Simulation summary

According to PET-OMAD-S (machine-learned potential), SrY2Se4 (space group Fd-3m) has a softest optical mode frequency at q = 0 (negative if unstable) of 42.28 cm^-1.
According to PET-MAD-S 1.6 (machine-learned potential), Zn<sub>3</sub>CdMgTe<sub>5</sub> (space group Imm2) has a softest optical mode frequency at q = 0 (negative if unstable) of 34.13 cm^-1, an average lattice thermal conductivity at 300 K of 7.366 W m-1 K-1 and an average lattice thermal conductivity of the isotopically pure crystal at 300 K of 7.597 W m-1 K-1.
According to PET-MAD-S 1.6 (machine-learned potential), TlAlSb<sub>2</sub> (space group I-42d) has a softest optical mode frequency at q = 0 (negative if unstable) of 34.83 cm^-1.
At the r2SCAN+D3(BJ)-ATM level, NbAlO<sub>4</sub> (space group F-43m) shows a softest optical mode frequency at q = 0 (negative if unstable) of 29.16 cm^-1, an average high-frequency dielectric constant of 2.224, a polarization-averaged long-wavelength refractive index of 1.491 and a birefringence (n<sub>e</sub> − n<sub>o</sub>) of 0.000.